First-principles data

- MoSbAs [C2/m]: r²SCAN lowest q = 0 optical phonon frequency ν_opt (minus sign if imaginary) 103.4 cm⁻¹
- Hf₄LiCu [Cmmm]: GGA-PBEsol lowest q = 0 optical phonon frequency ν_opt (minus sign if imaginary) 110.1 cm⁻¹
- MgGeP2 [P-4m2], -1.5% uniaxial strain along [100]: PET-OMat-S (machine-learned potential) lowest q = 0 optical phonon frequency ν_opt (minus sign if imaginary) 99.95 cm⁻¹
- SrLaSi₄ [I4̄m2]: GGA-PBEsol lowest q = 0 optical phonon frequency ν_opt (minus sign if imaginary) 119.9 cm⁻¹, ρ_ph(300 K) in the ab plane 25.18 micro-ohm cm, phonon-limited resistivity along the c axis at 300 K 52.51 micro-ohm cm, electron-phonon interaction constant lambda 0.483, electronic mean free path at T = 300 K 6.651 nm
- Y2PtZn [P4/mmm]: MACE-MPA-0 (machine-learned potential) lowest q = 0 optical phonon frequency ν_opt (minus sign if imaginary) 71.86 cm⁻¹
- Cd₅S₂Se₂Te [R3m]: r²SCAN lowest q = 0 optical phonon frequency ν_opt (minus sign if imaginary) 38.29 cm⁻¹
- Nb₄CuAl [I422]: GGA-PBEsol lowest q = 0 optical phonon frequency ν_opt (minus sign if imaginary) 101.5 cm⁻¹
- MoWGe₂Si₂ [Cmmm]: PET-OMAD-S (machine-learned potential) lowest q = 0 optical phonon frequency ν_opt (minus sign if imaginary) 166.3 cm⁻¹
- CaCuGe [P4/nmm]: GGA-PBEsol lowest q = 0 optical phonon frequency ν_opt (minus sign if imaginary) 75.74 cm⁻¹
- TiAg [Pmma]: EAM (force field) lowest q = 0 optical phonon frequency ν_opt (minus sign if imaginary) 65.43 cm⁻¹
- CaIrO3-type magnesium metasilicate: HSE lowest q = 0 optical phonon frequency ν_opt (minus sign if imaginary) 200.9 cm⁻¹
- Ba₂SiGeO₆ [P2₁]: rigid-ion Morse (force field) lowest q = 0 optical phonon frequency ν_opt (minus sign if imaginary) 21.93 cm⁻¹